First-principles data

HSE run on GeLaMg2Sn(100) (space group I4mm), film thickness 6.6 Å finished: work function Φ = 3.77 eV
r²SCAN run on AlAu2(110) (space group Fm-3m), film thickness 8.5 Å (remark: doubtful) finished: work function Φ = 4.69 eV
TASK run on Ag3In8Zn(111) (space group Pm-3m), film thickness 11.3 Å finished: work function Φ = 3.88 eV
GGA-PBEsol run on Y4AgAl3 (space group P4/mmm), (110) surface, 7.5 Å film finished: work function Φ = 3.63 eV
PBEsol+SOC run on Ni3Rh(0001) (space group P63/mmc), film thickness 4.1 Å finished: work function Φ = 5.17 eV
r2SCAN+SOC run on BaIrRhSn2(100) (space group I-4m2), film thickness 8.9 Å finished: work function Φ = 3.79 eV
r²SCAN run on ScIn2AlN4 (space group I-4), (100) surface, 7.2 Å film finished: work function Φ = 5.54 eV
GGA-PBEsol run on Cu7Pd2(11-20) (space group P-31m), film thickness 9.0 Å finished: work function Φ = 4.79 eV
SG4 run on Sc4ZrAg (space group P4/mmm), (101) surface, 9.3 Å film finished: work function Φ = 3.20 eV
rev-vdW-DF2 run on B2CIr2La(100) (space group I4/mmm), film thickness 3.8 Å finished: work function Φ = 4.40 eV
GGA-PBEsol run on Ni4Sn2YZn(11-20) (space group R-3m), film thickness 8.4 Å finished: work function Φ = 4.36 eV
GGA-PBEsol run on AgRh2Sr6(10-10) (space group P-31m), film thickness 12.7 Å finished: work function Φ = 2.38 eV